DFT results

## wurtzite InN [P63mc]
vdW-DF3-opt2 results
K_0: 128 GPa
measured: bulk modulus = 125.5 GPa (wurtzite, fitted with unusually high pressure derivative 12.7, angle-dispersive X-ray diffraction)

## rhombohedral gadolinium ferroborate [R32]
r2SCAN+D3, Reuss's bound, as under hydrostatic pressure results
K_0: 173 GPa

## LiGdF4 [I41/a]
optB88-vdW results
K_0: 81 GPa
measured: bulk modulus = 76 GPa (Birch-Murnaghan fit)

## rock-salt rubidium fluoride [Fm-3m]
vdW-DF2 results
K_0: 29 GPa
measured: bulk modulus = 26.2 GPa (NaCl structure, 298 K, adiabatic)